First-principles data

3C-SiC (space group F-43m) doped with 1.8×10²¹ cm⁻³ P occupying 3.7% of the Si sites (periodic array of neutral dopants, at the undoped r2SCAN lattice, site symmetry -43m) was studied in r2SCAN (remark: not checked against measurements), where its mean nearest-neighbour distance of phosphorus equals 1.831 Å, its P displacement from the substitutional site equals 0.00 Å and its average first-shell distance around the replaced atom in the undoped lattice equals 1.887 Å.